First-principles data

vanadium-doped SnO2 (space group P42/mnm) with 4.17% of the tin substituted (1.1×10²¹ dopant atoms/cm³), periodic dopants in the neutral charge state, lattice vectors of the r2SCAN-relaxed undoped host, spin-orbit effects omitted by TASK on r²SCAN geometries (remark: not checked against measurements) -> calculated mean energy of the lowest majority-spin V d level in the gap (above the valence band edge) 1.20 eV, calculated bottom of the lowest majority-spin V d level in the gap (above the valence band edge) 1.19 eV, calculated top of the lowest majority-spin V d level in the gap (above the valence band edge) 1.20 eV, filling of the lowest majority-spin V d level in the gap 100 %, share on V of the lowest majority-spin V d level in the gap 84 %
Si diffusion along the Σ9 (114)[1-10] symmetric tilt grain boundary in bcc Mo by r2SCAN (remark: this method missed its lab check) -> migration barrier of the pair of substitutional Si and a vacancy on Mo sites (along [1-10]) 1.33 eV, migration barrier of the pair of substitutional Si and a vacancy on Mo sites (along [22-1]) 2.46 eV, migration barrier of the Si interstitial or interstitialcy (along [1-10]) 1.17 eV